Simulation summary

| crystal | symmetry | system | functional | remark | result | experimental value |
|---|---|---|---|---|---|---|
| MoNbO₁₀VW | Pmm2 | - | hybrid DFT (HSE06) | - | net magnetic moment 0.0 μB per atom | - |
| α-silicon nitride | P31c | N-site O (site 4 of 4), 1/16 substitution | SevenNet-0 (machine-learned potential) | - | substitution energy -1.5 eV | - |
| In4O3Te3 | Cm | (010) surface, 4.2 Å film | DFT-PBEsol | - | surface energy 0.3 J/m² | - |
| antimony telluride | R3̄m | 2D form, 2 layers thick | PBEsol+D3(BJ) | - | ionization potential 4.6 eV | - |
| Mg₃SSe₂(100) surface | I4̄m2 | 6.2 Å thick film | HSE06@PBE | - | calculated band gap 3.6 eV | - |
| ordered InTe₀.₂₅Se₀.₂₅S₀.₅ | Cm | 2D form, 1 monolayer | PBE0@PBE | doubtful | ionization potential 6.7 eV | - |
| zinc blende copper(I) bromide(110) surface | - | 11.9 Å thick film | DFT-PBEsol | - | surface energy 0.0 J/m² | - |
| ordered MoS₁.₇₅Se₀.₂₅ | Pm | neutral S vacancy (site 5 of 7), pure-element reservoirs, 24-atom supercell | PBE+D3(BJ) | - | formation energy 3.4 eV | - |
| O₂SZn₃(110) surface | Cmc2₁ | 5.1 Å thick film | AM05 | doubtful: it includes the strain energy of another functional's geometry | surface energy 0.7 J/m² | - |
| indium nitride(110) surface | F4̄3m | 5.3 Å thick film | PET-OMAD-S (machine-learned potential) | - | surface energy 1.5 J/m² | - |
| hcp Cu | P63/mmc | (0001) surface, 6.4 Å film | EAM (force field) | - | surface energy 1.8 J/m² | Cu (Fm-3m): mean surface energy 1.75 J/m² (in ultra high vacuum or helium) |
| CaPbTe₂ | R3̄m | - | DFT-PBEsol | - | hole mass (harmonic mean over directions) 0.250 m_e; shear modulus (Hill average) 23.86 GPa; Young's modulus (Hill average) 60.27 GPa; elastic constant C11 71.16 GPa; elastic constant C12 21.33 GPa | - |
| ordered Sn₀.₅GeSi₁.₅N₄ | Pm | Si-site Al (site 1 of 3), 1/6 substitution | r²SCAN+rVV10 | - | net spin moment of the cell 1 μB; largest spin moment on one atom 0.240 μB | - |
| ordered Hf₀.₂₅Ti₀.₇₅Si₀.₅Ge₀.₅ | Fmmm | - | DFT-PBE | - | mean distance from Hf to its 12 nearest neighbours 2.864 Å | - |
| AlBAsSb | R3m | - | SevenNet-0 (machine-learned potential) | doubtful: it relaxed to a cell whose proportions differ from the given one's by over 8% | lowest optical phonon at the zone centre (negative if imaginary) 70.58 cm⁻¹ | - |
| ordered PbS₀.₂₅Se₀.₇₅ | P4/mmm | neutral Se on the S site, supercell of 32 atoms | DFT (r2SCAN) | - | mean outward shift of the defect site's first shell of neighbours 0.049 Å; largest shift of a host atom 0.061 Å | - |
| Ni2CuZn | Fm-3m | (110) surface, 6.0 Å film | DFT-PBEsol | - | surface energy 2.0 J/m² | - |
| AlGa₂In₃P₆ | P3m1 | Ga-site Hg (site 1 of 2), 1/6 substitution | DFT-PBE | - | lattice constant a 4.067 Å; lattice constant c 19.94 Å; mean distance from the doped site to its 4 nearest neighbours 2.576 Å; change in volume per atom 0.960 % | - |
| ordered In₀.₆Ga₀.₄P₀.₆As₀.₄(112̄0) surface | R3m | 8.2 Å thick film | PBE+D3 | - | calculated band gap 1.2 eV | - |
| AlAs₃Ga₄InP₃ | P1 | - | DFT (r2SCAN) | - | shear modulus (Hill average) 46.97 GPa; Young's modulus (Hill average) 117.0 GPa; highest zone-centre vibration of the computed cell 398.8 cm⁻¹; energy of mixing from In2Ga4P3As3 and Al2Ga4P3As3 in the P1 structure 9.682 meV/atom; Poisson's ratio (Hill average) 0.246; Vickers hardness (empirical estimate) 7.093 GPa | - |
| HfN₃Zr₂(001) surface | I4/mmm | 20.6 Å thick film | DFT (r2SCAN) | - | work function 1.9 eV | - |
| ordered Ge₂Sn₀.₅Si₀.₅N₄ | R3m | neutral Ge vacancy (4-fold site), supercell of 28 atoms | DFT-PBEsol | - | mean outward shift of the defect site's first shell of neighbours 0.125 Å; largest shift of a host atom 0.217 Å | - |
| B2 AgSc(110) surface | Pm3̄m | 14.4 Å thick film | r²SCAN+rVV10 | doubtful: it includes the strain energy of another functional's geometry | surface energy 1.4 J/m² | - |
| CoCuSn₂(112̄0) surface | P3̄m1 | 8.0 Å thick film | DFT-PBE | - | density of states within about 0.2 eV of the Fermi level 0.775 states/eV per atom | - |